[PBEsol] MgNbPt2 (space group P4/mmm): compression modulus = 176 GPa